{"formula": "SnGe3(110)", "sg": "Pmm2", "case": "10.6 Å film, hydrogen-capped", "xc": "HSE12s", "remark": "doubtful: this k-mesh is coarse for a metal", "valence band maximum below the vacuum level [eV]": 4.82}
{"formula": "Mg2Ga2S2Se3", "sg": "P-3m1", "case": "free-standing 2D crystal, 1 layer", "xc": "rVV10", "valence band maximum below the vacuum level [eV]": 4.97}